Computed values

## Sr2CoTaO6 (No. 225), v_Sr defect
r²SCAN with HSE06 band edges results
remark: further charges may be stable
(+2/-1) thermodynamic transition level above the valence band edge: 0.10 eV
(+2/-1) thermodynamic transition level below the conduction band edge: 3.88 eV
(-1/-2) thermodynamic transition level above the valence band edge: 0.51 eV
(-1/-2) thermodynamic transition level below the conduction band edge: 3.47 eV

## diamond cubic Si (No. 227), C_Si–Ga_Si pair
r2SCAN results
binding energy for C_Si^0 + Ga_Si^-1 ⇌ (C_Si–Ga_Si)^-1 (> 0 is attractive): 0.33 eV

## GaAl2P3 (No. 9), Co_Ga defect, in the growth that favours it most
r²SCAN with HSE06 band edges results
remark: further charges may be stable
formation energy in the +2 charge state with the Fermi level at the valence band maximum: 1.78 eV
formation energy in the +1 charge state with the Fermi level at the valence band maximum: 1.58 eV
formation energy in the 0 charge state with the Fermi level at the valence band maximum: 2.19 eV
formation energy in the -1 charge state with the Fermi level at the valence band maximum: 2.73 eV
formation energy in the -2 charge state with the Fermi level at the valence band maximum: 5.15 eV

## MgZrN2 (I41/amd), interstitial Zr
DD-RSH-CAM results
remark: further charges may be stable
(+4/+3) thermodynamic transition level above the valence band edge: 1.72 eV
(+4/+3) thermodynamic transition level below the conduction band edge: 0.03 eV
(+3/+2) thermodynamic transition level above the valence band edge: 1.74 eV
(+3/+2) thermodynamic transition level below the conduction band edge: 0.01 eV
(+2/+1) thermodynamic transition level above the valence band edge: 1.75 eV
(+2/+1) thermodynamic transition level below the conduction band edge: 0.00 eV

## TaNiB2 (Pnma), dilute Si solute
r2SCAN results
remark: it replaces B; with a chemical potential of -0.69 eV for the replaced atom
enthalpy of dissolution of the solute from its elemental form: 0.94 eV

## Cs3Y(PO4)2 (No. 4), Zr_Y defect, site 2a at 0.16 0.15 0.66, in the growth that favours it most
r²SCAN with HSE06 band edges results
formation energy in the +1 charge state with the Fermi level at the valence band maximum: -3.73 eV
formation energy in the 0 charge state with the Fermi level at the valence band maximum: 1.48 eV
formation energy in the -1 charge state with the Fermi level at the valence band maximum: 7.66 eV

## Ca19In8N7 (No. 225), (110)-oriented surface, 3 Ca (out of Ca7N2) termination above Ca4N2 (out of Ca7N2) and 2 In
r2SCAN results
half the trace of the surface stress tensor (tensile positive): 0.0 N/m

## HfO2 (Pca21), F on O's site next to a vacancy of Hf
r2SCAN results
remark: F_O–v_Hf can rearrange into a lower defect
metastable (-1/-2) thermodynamic transition level above the valence band edge: 0.84 eV
metastable (-2/-3) thermodynamic transition level above the valence band edge: 0.85 eV

## Ba2Cu2Si (No. 166)
r²SCAN+rVV10 results
atomic volume: 28.4 Å³/atom

## BaCu5AgP2 (P4/mmm), (100) surface, ending in BaCu2Ag over Cu3P2 and, on the other side, ending in Cu3P2 over BaCu2Ag
r2SCAN results
average surface energy of the two slab faces: 1.03 J m-2
average tensile surface stress (τ_11 + τ_22)/2: 0.7 N/m

## ordered In0.125Ga0.875As (No. 216), neutral v_In defect, In-rich
r2SCAN results
E_f: 3.32 eV

## La3Ni2P2N3 (No. 139), (103)-oriented surface, La termination above Ni and, on the other side, La termination above La and Ni
r2SCAN results
average surface energy of the two slab faces: 1.61 J m-2
average tensile surface stress (τ_11 + τ_22)/2: 0.1 N/m

## BiInTe2 (R3m), Sn on In's site, in the growth that favours it most
r²SCAN+rVV10 with HSE06 band edges results
remark: The perfect crystal gains by a distortion that a defect or a carrier set off in another calculation, so it is probably unstable at 0 K, and these numbers are for the undistorted form
formation energy in the +1 charge state with the Fermi level at the valence band maximum: 0.26 eV
formation energy in the 0 charge state with the Fermi level at the valence band maximum: 0.22 eV
formation energy in the -1 charge state with the Fermi level at the valence band maximum: 0.22 eV

## Hg2CdZnS4 (No. 121), v_S defect
DD-RSH-CAM results
remark: further charges may be stable
(+2/0) thermodynamic transition level above the valence band edge: 1.23 eV
(+2/0) thermodynamic transition level below the conduction band edge: 0.50 eV

## ordered In0.5Al0.5Sb (No. 122), O_Sb defect, in the growth that favours it most
r²SCAN+rVV10 with HSE06 band edges results
remark: further charges may be stable
formation energy in the +1 charge state with the Fermi level at the valence band maximum: 2.63 eV
formation energy in the 0 charge state with the Fermi level at the valence band maximum: 3.24 eV
formation energy in the -1 charge state with the Fermi level at the valence band maximum: 3.41 eV

## cubic VFeSb, (110)-oriented surface, VFeSb termination above VFeSb
r2SCAN results
out-of-plane displacement of outer vanadium atoms (positive away from the slab centre): -0.07 angstrom
out-of-plane displacement of outer iron atoms (positive away from the slab centre): -0.01 angstrom
out-of-plane displacement of outer antimony atoms (positive away from the slab centre): 0.26 angstrom

## ZrP2O6F2 (No. 164), (0001)-oriented surface, F termination above P, from the bulk band edges
HSE06 results
E_vac − E_VBM: 9.19 eV

## BaYCuTe2Se (No. 63), Zr_Y defect
r²SCAN+rVV10 with HSE06 band edges results
remark: further charges may be stable
(+1/0) thermodynamic transition level above the valence band edge: 0.97 eV
(+1/0) thermodynamic transition level below the conduction band edge: 0.30 eV

## SrMg2S3 (No. 164), v_Mg defect
r²SCAN with HSE06 band edges results
remark: further charges may be stable
(+4/+2) thermodynamic transition level above the valence band edge: 0.19 eV
(+4/+2) thermodynamic transition level below the conduction band edge: 3.34 eV
(+2/-1) thermodynamic transition level above the valence band edge: 0.84 eV
(+2/-1) thermodynamic transition level below the conduction band edge: 2.70 eV
(-1/-2) thermodynamic transition level above the valence band edge: 0.95 eV
(-1/-2) thermodynamic transition level below the conduction band edge: 2.58 eV

## TiSb2 (No. 140), (101)-oriented surface, Sb termination above Ti
r2SCAN results
surface energy γ: 0.94 J m-2

## HgBeSe2 (No. 122), Se_Hg defect, in the growth that favours it most
r²SCAN with HSE06 band edges results
remark: further charges may be stable
formation energy with the Fermi level at midgap: 1.34 eV

## InAlO3 (No. 194), Mg_Al defect
r²SCAN with HSE06 band edges results
remark: further charges may be stable
zero-phonon line energy E_ZPL for capture of an electron by the defect with charge 0: 2.65 eV
E_rel (e⁻ capture at q = 0): 1.08 eV
mean phonon energy ħω for electron capture at q = 0: 67 meV
lower-bound estimate of the Huang–Rhys parameter S for electron trapping in charge state 0: 16.0
classical barrier for electron capture by multiphonon emission at a center of charge 0: 0.57 eV
emission peak energy for radiative electron capture in charge state 0: 1.57 eV

## Ba3Nb16O23 (No. 65), neutral v_O defect, site 4j at 0 0.1 0.5, O-rich
r2SCAN results
E_f: 5.51 eV

## Sc4TaRh5 (No. 123), neutral v_Rh defect, site 2h at 0.5 0.5 0.09, Rh-rich
r2SCAN results
formation energy without structural relaxation: 2.14 eV
change in total magnetic moment: 0.0 Bohr magnetons